HLE16 run on ordered Ge0.1Si0.9 (#44) finished: calculated minimum direct band gap = 1.672 eV
DFT (PBEsol) run on Ti3AuN (Pm-3m), +2% biaxial strain in the (001) plane (remark: without LO-TO splitting) finished: highest Γ-point phonon frequency = 696 cm^-1
hybrid DFT (HSE06) run on ScGaAlN3 (#44), -1.5% uniaxial strain along [010] finished: calculated minimum direct band gap = 3.341 eV
DFT (PBEsol) run on MgCuP (#216) finished: wavenumber of the lowest-lying optical phonon at the Brillouin zone centre (negative if imaginary) = 132.1 cm^-1, signed birefringence (n_ε − n_ω) = 0.000